First-principles data

Q: What does r2SCAN meta-GGA give for an O atom (bonded to 3 In and 1 Zn; 3.66 Å from the defect) at interstitial H (charge +1; as a hydroxyl; nearest metals In at 2.6 Å, In at 2.7 Å, In at 2.7 Å, Zn at 2.8 Å and In at 2.9 Å) in amorphous indium-zinc oxide (2:1 In:Zn) (remark: not checked against measurements; a learned potential made the glass; includes a lasting rearrangement of the glass; without the cell's charged background, about 0.2 eV higher per unit of positive charge; with the core hole its sign may differ)?
A: The initial-state contribution to the O 1s binding energy shift from the average over O atoms in the defect-free film is 0.69 eV and the initial-state O 1s core-level shift (CLS) from the same atom's binding energy in the pristine structure is 0.08 eV.